ordered KTa0.75Nb0.25O3 (No. 229) by MACE-MPA-0 (machine-learned potential) => formation energy -2.76 eV/atom
LiAgB2S4 (No. 82) by PBEsol => calculated band gap 1.88 eV
Y2Mn3FeSi4 (No. 115), +1.5% shear strain between [001] and [110] by EV93 => density of states within about 0.2 eV of the Fermi level 0.513 states/eV per atom, spin polarisation near the Fermi level -20.44 %, largest spin moment on one atom 2.149 μB
C6H14O5 (C2), at 6 GPa by mBEEF => hole mass (harmonic mean over directions) 1.901 m_e